DFT results

In₂LuAlS₆ [R3] by hybrid DFT (HSE06) → E_form -1.1 eV atom⁻¹
Cr₆ZnSi [P4/mmm] by DFT (PBEsol) (remark: doubtful) → E_form 0.1 eV atom⁻¹
Cd₃HgSb₄P₄ [R3m] by MACE-MPA-0 (machine-learned potential) → E_form 0.1 eV atom⁻¹
Ga₅AlN₄As₂ [P3m1] by DFT (PBEsol) → E_form -0.1 eV atom⁻¹
TiSn3C4 [P3m1] by DFT (r2SCAN) → E_form 0.5 eV atom⁻¹
CdZn₄S₃Te₂ [Imm2] by DFT (r2SCAN) → E_form -0.7 eV atom⁻¹
Sn5S3Se2 [C2/m] by DFT (PBEsol) → E_form -0.5 eV atom⁻¹
MgCd5S4Te2 [P1] by DFT (PBEsol) → E_form -0.6 eV atom⁻¹
RbCd2BO3Cl2 [R32] by GAM (remark: doubtful: it includes the strain energy of another functional's geometry) → E_form -1.6 eV atom⁻¹
Ta₂Nb₂As₅P₃ [P1] by SevenNet-0 (machine-learned potential) → E_form -0.6 eV atom⁻¹
TiAlSb [P4/nmm] by hybrid DFT (HSE06) → E_form -0.3 eV atom⁻¹
Ti2PtPdSi2 [Pmn21] by DFT (PBEsol) → E_form -1.0 eV atom⁻¹
BeHg₃Te₃S [R3m] by r2SCAN+SOC → E_form -0.3 eV atom⁻¹
CaAuPdGe2 [I-4m2] by DFT (PBEsol) → E_form -0.6 eV atom⁻¹
half-Heusler NbFeBi by PET-OMat-S+D3(BJ) (machine-learned potential) → E_form 0.0 eV atom⁻¹
HfSe₃ [P2₁/m] by HSE06+D3(BJ) → E_form -1.2 eV atom⁻¹